Simulation summary

Within r²SCAN+rVV10, orthorhombic Ba₂GaSnSe₅ in Cmc2₁, #36 is found to have a barium 5p occupation number per atom of 6.0, a mean energy of the filled barium 5p states measured from the Fermi level of -13.04 eV, a gallium 4s occupation number per atom of 1.1, a mean energy of the filled gallium 4s states measured from the Fermi level of -7.49 eV, a gallium 4p occupation number per atom of 1.7 and a tin 5s occupation number per atom of 1.6.